a-InZnO (In:Zn = 5:1), O atom (neighbours In at 2.14 Å (which has 5 O), In at 2.23 Å (6 O), In at 2.27 Å (6 O), In at 2.34 Å (4 O); 4.75 Å from the defect) at an O vacancy holding one H (charge 0; as H on metal; the missing O was bonded to 3 In and 1 Zn; nearest metals Zn at 2.1 Å, In at 2.1 Å, In at 2.2 Å, In at 2.4 Å and In at 3.4 Å) by HSE06 on r2SCAN geometries (remark: not checked against measurements; a learned potential made the glass; it may ionize in a larger cell; this form is never the stable one in HSE06) -> isotropic component of the ¹⁷O hyperfine tensor -59.6 MHz, smallest-magnitude principal value of the ¹⁷O hyperfine tensor -49.3 MHz, intermediate-magnitude principal component of the oxygen-17 hyperfine interaction -49.8 MHz, ¹⁷O hyperfine coupling Azz (largest-magnitude principal value) -79.8 MHz